Calculated properties

| crystal | symmetry | system | theory | result |
|---|---|---|---|---|
| Y2ZrP3 (yttrium zirconium phosphide) | P-3m1 | - | mBEEF | density of states within about 0.2 eV of the Fermi level 0.265 states/eV per atom |
| NaLi2CrO4 (sodium lithium chromium oxide) | I-42m | at 5 GPa | GGA-PBEsol | volume 10.2 Å³ per atom |